First-principles data

a shorted capacitor of tetragonal (P4mm) BaTiO3 (001) between SrO-ended SrRuO3(001) electrodes (17 cation planes thick, ending in TiO2, at -0.6% biaxial strain, cubic perovskite SrRuO3 strained to fit the film, abrupt single-domain model) was studied in r²SCAN+rVV10 (remark: not checked against measurements), where its principal strain ε_min of the electrode constrained to the film lattice (negative if compressive) equals 0.6 % and its major principal strain imposed on the electrode to fit the film (positive in tension) equals 0.6 %.